Simulation summary

With DD-PBE0 on HSE06 geometries, we obtain for copper replacing hafnium in monoclinic HZO (Pc, monoclinic) (polar orthorhombic phase, Hf and Zr in alternate (001) planes, charge -1, spin 1, about C1 symmetry, nucleus: Zr with 7 O at 2.04 to 2.28 Å, 3.5 Å from the atom with the most spin) (remark: hardly checked against measurements for such a metal; the isotropic part lacks core polarization) an axial hyperfine parameter b of ⁹¹Zr (defined by A∥ = a + 2b) of -1.47 MHz. With PBEsol on HSE06 geometries, we obtain for chlorine replacing oxygen in monoclinic zirconia (charge 0, spin 1/2, on the O site with 3 Zr at a mean 2.09 Å, about C1 symmetry, nucleus: Zr with 7 O at 2.03 to 2.32 Å, 4.02 Å from the atom with the most spin) (remark: hardly checked against measurements for such a metal; the orbital term is left out, and may be large; the isotropic part lacks core polarization) an axial hyperfine parameter b of ⁹¹Zr (defined by A∥ = a + 2b) of 1.29 MHz.